Computed values

- tetragonal SrGe2P2 (P42mc): r2SCAN+rVV10 shear modulus G 33 GPa, tensile modulus 83 GPa